## Ge3Si [Pmma], As substituting for Ge (site 1 of 3), 1 in 24
HSE results
energy of substitution: 0.74 eV

## MoPt9In2 [P4/mmm], neutral Pt vacancy (site 2 of 4), 24-atom cell
optB88-vdW results
DOS within ~0.4 eV of E_F: 0.632 states/eV per atom

## Hf3Zr3CN5 [Pmm2, orthorhombic], neutral vacancy on the Hf sublattice (VHf) (site 2 of 3), 24-atom cell, from the pure elements
SevenNet-0 (machine-learned potential) results
defect formation enthalpy ΔH_f: 4.06 eV

## ZrI3 [P63/mcm], Te substituting for I, 16.7% Te
LDA results
remark: doubtful
total magnetic moment per cell: 0.443 μB
largest on-site spin moment: 0.104 μB